DFT results

According to r2SCAN+rVV10, a free-standing (100) film of 2 cation layers cut from α-PbO2-type (Pbcn) SnO2 (indexed on a 4.7 × 5.7 × 5.2 Å cell, bare) (remark: not checked against measurements; the k-mesh can miss a band edge) has an electron affinity (from the bulk band edge, mean of both faces) of 6.67 eV.
At the rev-vdW-DF2 level, the NH3* + I* → NH2* + HI* step on Ni/Si-terminated NiSi(010) in the b < a < c axis setting (remark: not checked against measurements) shows a reaction energy (each species adsorbed separately) of 1.29 eV.
At the r2SCAN level, O-doped GaP (F-43m, 6.25% of P sites substituted, 1.5×10²¹ cm⁻³) (non-SOC calculation, ordered array of neutral impurities, host at its undoped r2SCAN lattice constants) (remark: not checked against measurements) shows a shift of the valence band edge on doping (aligned at the host's cores) of -0.146 eV, a spectral weight kept by the valence band edge of 87 %, a share of the valence band edge on O of 2.0 %, a shift of the conduction band edge on doping (aligned at the host's cores) of 0.102 eV, a spectral weight kept by the conduction band edge of 85 % and a share of the conduction band edge on O of 0.3 %.
At the RPBE on rescaled rev-vdW-DF2 geometries level, a subsurface F interstitial at the Rh(211) stepped surface (5.6 F/nm² adlayer (4 per cell), weakest-bound atom placed in its most stable position 2.15 to 4.3 Å beneath the surface, all others adsorbed) (remark: the same calculation in rev-vdW-DF2 missed its lab check on pure metals) shows an energy relative to F on the surface of 4.57 eV.
According to LDA, polar orthorhombic (Pca21) ZrO2 with Sc on 12.5% of the cation sites and Mo on 6.25% of the cation sites (stress-free, one quasi-random Zr26Sc4Mo2O64 cell, uniform polarization reversal through the tetragonal structure) (remark: the same calculation in r2SCAN+rVV10 missed its lab check; real films switch at far lower fields) has an intrinsic coercive field from the path's steepest slope (forward) of 9.3 MV/cm and an intrinsic coercive field from the path's steepest slope (backward) of 10.0 MV/cm.
According to HSE06, N substituting for O together with added H near the amorphous SiO2/amorphous InGaZnO4 interface (structural model 2) (6.4 angstroms inside the InGaZnO4 (amorphous) from interface 1) (remark: one site in one model; its depth differs with its charge; this method missed its lab check) has an isotropic N-14 hyperfine coupling of the atom with the most spin (charge state +5) of 44.3 MHz.
At the ωB97M-V/SMD//B3LYP-D4 level, the aqueous oxidation of the Ge-Si bond of GeH(SiH3)2-SiH3 (a cluster model of SiGe) by H2O2 with HCl (3 further explicit waters, etchant at 1 mol/L, its parts already together, one-step oxidation) (remark: this method missed its lab check) shows a Gibbs energy of the reactant complex relative to the separated reactants (25 °C) of 32.1 kJ/mol, a Gibbs energy of the transition state relative to the separated reactants (Ge-O forms, Si-O forms, Ge-Si breaks, O-O breaks and 2 H transfers, 25 °C) of 139.3 kJ/mol and a Gibbs energy of the product complex relative to the separated reactants (25 °C) of -419.9 kJ/mol.
According to r2SCAN, a Ga atom (bonded to 4 O; 3.77 Å from the defect) at interstitial H (charge +1; as a hydroxyl; nearest metals In at 2.6 Å, In at 2.8 Å, In at 2.8 Å, Ga at 3.3 Å and In at 3.6 Å) in amorphous oxide of In and Ga in the atomic ratio 2:1 (remark: such values missed their lab check; a learned potential made the glass) has a quadrupole coupling C_Q of ⁷¹Ga of -18.4 MHz and a field-gradient asymmetry η of 0.36.
According to r2SCAN+rVV10//rev-vdW-DF2, CHC(a) → CH(a) + C(a), RuAl(110), Al/Ru termination (remark: not checked against measurements; the slab's lower magnetic state isn't used) has a reaction energy (each species adsorbed separately) of -0.56 eV.
At the HSE06 level, fluorine in an interstitial position complexed with a calcium dopant on a hafnium site in baddeleyite-type hafnium oxide (spin-polarized, total moment 1 μB at charge state -2 and 0 μB at charge state -3, not the lowest-energy structure but a metastable one at charge state -3) (remark: one charge is never the lowest (negative U); the host also self-traps holes; such energies were too low in their lab check) shows a vertical emission energy if radiative (hole capture at charge -3) of 0.81 eV and a vertical photoionization energy (hole release from charge -2) of 4.17 eV.
At the r2SCAN+rVV10 level, the band of the bend of NH bonded to two Si (the higher in wavenumber of 2 such; 2 modes per cell) at the reacting site before the step O-H* + HfCl4 → O-HfCl3* + HCl on OH/NH-terminated β-Si3N4(0001) (6.0 OH nm⁻², 6.0 NH nm⁻²) (1.5 nm² supercell) (remark: such values missed their lab check in r2SCAN+rVV10) shows a harmonic wavenumber of the band's lowest mode of 1188 cm-1, a harmonic wavenumber of the band's highest mode of 1206 cm-1, a harmonic wavenumber (as seen by a field normal to the surface) of 1205 cm-1 and a harmonic wavenumber (as seen by a field parallel to the surface) of 1193 cm-1.
At the ωB97M-V/C-PCM//B3LYP-D4 level, Cd-S bond oxidation in an aqueous medium with H2O2 as the oxidizing agent (CdS represented by a Cd(OH)(H2O)2-SH cluster) (3 additional explicit water molecules, 1 M etchant, stepwise oxidation) (remark: this method missed its lab check; the change with temperature is unreliable; probably too high, as this functional overestimates saddles with a long O-O bond; the metal has fewer neighbors than in many solids, so may react far more easily than its film; the metal may hold too few waters; ωB97M-V's barriers on metals are below measured ones) shows a log10 of the Eyring rate per bond in s⁻¹ (80 °C, 1 mol/L of etchant) of -6.2.
According to harmonic transition-state theory on r2SCAN+rVV10//rev-vdW-DF2, the reaction IrO(MeCp)* → Ir(MeCp)* + O* on Ir(100) (remark: the same calculation in rev-vdW-DF2 missed its lab check on barriers) has a log10 of the backward rate constant in s⁻¹ (300 °C, per site at unit coverages) of 3.0.
According to HSE06-D3(BJ)//r2SCAN+rVV10, the reaction Hf* + 4 F* + 4 C2H6(g) → Hf vacancy + Hf(C2H5)4(g) + 4 HF(g) at a top Hf atom (originally bonded to 6 F) on HfF4(-111) (1.78 nm² cell) (remark: r2SCAN+rVV10 missed its lab check on which materials etch) has an overall reaction energy per atom removed of 12.48 eV.
At the ωB97M-V/C-PCM//B3LYP-D4 level, the Ge-O hydrolysis step in acidic wet etching of GeO2 (modeled by the Ge(OGeH3)(OH)2-OGeH3 cluster) with aqueous H3O⁺ (with 3 extra explicit water molecules and 1 M etchant, via an associative route) (remark: this method missed its lab check; the change with temperature is unreliable; probably too high, as the hydronium must stay beside the bond) shows a log10 of the Eyring rate per bond in s⁻¹ (80 °C, 1 mol/L of etchant) of 3.2 and a log10 of the Eyring rate per bond in s⁻¹ (160 °C, 1 mol/L of etchant) of 2.9.
According to r2SCAN+rVV10, Ba-doped rock-salt SrO (1 Ba replacing Sr in 16 formula units) (stress-free, space group Im-3m, pseudocubic axes a ≤ b ≤ c) (remark: not checked against measurements) has a lattice constant a of 5.168 Å, a lattice constant b of 5.168 Å, a lattice constant c of 5.168 Å and a volume per formula unit of 34.51 Å³.
At the HSE06 level, hydrogen in an interstitial position complexed with an iron dopant on a gallium site in β-gallium oxide (at the Ga site with 6 O neighbors (average distance 2.00 Å), spin moment 5 μB in the +1 charge state and 4 μB in the 0 charge state, with the +1 charge state in a metastable structure) (remark: the host also self-traps holes; such energies were too low in their lab check) shows a vertical emission energy if radiative (hole capture at charge 0) of 2.05 eV and a vertical photoionization energy (hole release from charge +1) of 4.04 eV.
At the PBEsol level, a single Sn adatom on Pd(100) shows a distance to the nearest Pd atom (at the easiest hop's saddle) of 2.50 Å, a height above the clean surface's outermost atom (at the easiest hop's saddle) of 2.03 Å, a Bader charge (at the easiest hop's saddle) of 0.65 e and a magnitude of its Hirshfeld spin moment (at the easiest hop's saddle) of 0.00 μB.
According to HSE06 on r2SCAN+rVV10 geometries, 2H-WS2:I (P63/mmc, 6.25% S-site substitution, [I] = 2.3×10²¹ cm⁻³) (neutral dopants periodically arranged in the layered bulk, cell fixed to the undoped r2SCAN+rVV10 one, spin-orbit interaction omitted) (remark: not checked against measurements; its carriers are neither clearly free nor bound; the conduction band edge is ill-defined) has a shift on doping of the lowest level into which the conduction band edge splits of -0.678 eV, a spectral weight of the lowest level into which the conduction band edge splits of 26 %, a shift on doping of the second-lowest level into which the conduction band edge splits of -0.232 eV and a spectral weight of the second-lowest level into which the conduction band edge splits of 53 %.
According to HSE06 ΔSCF on r2SCAN geometries, the metal atom (of those within 4 Å) whose 1s level changes most at an O vacancy (charge +2) in amorphous In-Ga-Zn oxide (In:Ga:Zn = 1:3:6) (remark: not checked against measurements; a learned potential made the glass; some sites aren't minima in HSE06; some sites include a lasting rearrangement of the glass) has a scatter (1σ) of the core-level Zn 2p binding-energy shift (over 24 sites where that is Zn) of 0.43 eV.
At the HSE06 (partly with r2SCAN force constants) + T-matrix and Boltzmann transport level, substitutional tungsten in diamond (carbon) (defect charge +2, W in a relaxed off-site position, scattering by free carriers excluded) (remark: the same calculation in r2SCAN missed its lab check on dopants that give free carriers; from a small supercell, whose images affect the defect strongly) shows a threshold defect concentration (lowering the lattice thermal conductivity at 300 K by 10%) of 6.4e+17 cm⁻³ and a threshold defect concentration (lowering the lattice thermal conductivity at 300 K by 50%) of 9.9e+18 cm⁻³.
At the RPBE//rev-vdW-DF2 level, the dissociation of adsorbed MoOBr4 into adsorbed MoBr4 and O on Mo/Si-terminated tetragonal MoSi2(110) (remark: this method puts whole depositions too far uphill) shows a reaction energy (each species adsorbed separately) of -0.53 eV.
According to r2SCAN+rVV10, the reaction NH3 → NH2* + H* (dissociative adsorption) on bare W(110) (1.13 nm² cell) has a zero-point correction to the activation barrier (from the adsorbed state) of -0.19 eV, a zero-point correction to the transition-state energy (relative to the separated reactants) of -0.08 eV, a zero-point correction to the adsorption energy before reaction of 0.11 eV and a zero-point correction to the reaction energy (from the separated reactants to the product) of -0.03 eV.
At the RPBE//rev-vdW-DF2 level, the elementary step Al(CH3)2Cl* ⟶ Al(CH3)Cl* + CH3* on Al3Ta(110) (Al termination) precovered with 8.6 CH3O/nm² (1.4 nm² surface supercell) (remark: the layer has a lower arrangement that the search missed; the surface itself rearranges; the layer rearranges into a higher form than its reference, and a lower one may exist) shows an energy of the transition state relative to the gas-phase reactant of 2.73 eV.
At the ωB97X-D3(BJ) level, the transition state of the gas-phase ligand exchange Ru(CH3)Cp(CO)2 + AlCl3 → RuCpCl(CO)2 + Al(CH3)Cl2 (singlet PES) shows a Al-C distance (forming bond) of 1.98 Å and a Al-C Mayer bond order (forming bond) of 0.94.
At the r2SCAN level, a Zn atom (bonded to 4 O; 3.24 Å from the defect) at an O vacancy holding one H (charge +1; as H on metal; the missing O was bonded to 2 In and 2 Zn; nearest metals Zn at 2.0 Å, Zn at 2.0 Å, In at 2.2 Å, In at 2.9 Å and Zn at 3.2 Å) in amorphous oxide of In and Zn in the atomic ratio 1:5 (remark: such values missed their lab check; a learned potential made the glass) shows a quadrupole coupling C_Q of ⁶⁷Zn of 18.6 MHz and a field-gradient asymmetry η of 0.74.
At the transition-state theory on r2SCAN+rVV10 level, the reaction O-H* + Si2Cl6 → O-Si(SiCl3)Cl2* + HCl (first ligand exchange; SiCl3 = trichlorosilyl) on hydroxylated MgO(111), with 13.1 bridging OH per nm² (0.91 nm² cell) (remark: this method missed its lab check on barriers) shows a log10 of the rate constant of crossing the barrier in s⁻¹ (from the start of the path, 400 °C) of 8.3.
At the r2SCAN+rVV10 level, the band of the symmetric C-H stretch of CH3 bonded to N (4 modes per cell) at the reacting site after the step O-Mo(NMe2)3* → O-MoH(NMe2)2* + MeN=CH2 (earlier: Mo(NMe2)4 binds at O-H and loses NMe2 as HNMe2) on α-cristobalite SiO2(101) surface with 4.9 single silanol groups per nm² (1.6 nm² supercell) (remark: such values missed their lab check in r2SCAN+rVV10; the product may have lower forms) shows a harmonic wavenumber (intensity-weighted mean) of 2975 cm-1, an anharmonic wavenumber (Morse estimate) of 2844 cm-1 and a harmonic wavenumber with D in place of H of 2136 cm-1.
At the rev-vdW-DF2 on r2SCAN+rVV10 geometries level, the reaction Si-O + CH3OH → Si-OCH3 + H-O of one molecule with one Si-O bond in amorphous SiOCN with 11% H (modelled as Si40O40N18C10H14) (at one 1.63 Å bond picked for a low transition state, with the attacked Si bonded to 4 O, and the leaving O to 2 Si at an angle of 156° to the bond) (remark: barely checked against measurements; the glass is a bond-switching model; probably about 0.2 eV too low, to judge by coupled cluster on molecules) shows a transition-state energy (relative to the free gas and the empty glass) of 0.17 eV and an activation barrier (from the molecule's lowest state beside the bond) of 0.97 eV.
According to RPBE//rev-vdW-DF2, SiH3 adsorbed on Si-terminated IrSi(011) (axes b < a < c) precovered with 8.9 CH3 per nm² (1.57 nm² surface supercell) (remark: the same calculation in rev-vdW-DF2 missed its lab check on clean surfaces; an adsorbed state may be short-lived; the layer has a lower arrangement that the search missed) has a change in adsorption energy from the clean surface (positive if weaker) of 1.14 eV.
According to r2SCAN+rVV10//rev-vdW-DF2, the reaction H2* → 2 H* on Si-terminated tetragonal WSi2(112) precovered with 14.5 Si per nm² (1.24 nm² cell) (remark: the same calculation in rev-vdW-DF2 missed its lab check on clean surfaces' barriers; the surface itself rearranges; the layer rearranges into a lower form than its reference; an adsorbed state may be short-lived; the search may have missed a lower arrangement of the layer) has an activation barrier from the adsorbed reactant of 0.52 eV.
At the LAK on r2SCAN geometries level, a Ga atom (bonded to 4 O; 3.69 Å from the defect) at an O vacancy holding one H (charge +1; as H on metal; the missing O was bonded to 2 Ga and 1 Zn; nearest metals Ga at 1.7 Å, Ga at 1.7 Å, Zn at 2.6 Å, Ga at 3.5 Å and Zn at 3.5 Å) in amorphous In-Ga-Zn oxide (In:Ga:Zn = 2:3:1) (remark: such values missed their lab check; a learned potential made the glass; includes a lasting rearrangement of the glass) shows a quadrupole coupling C_Q of ⁷¹Ga of 10.8 MHz.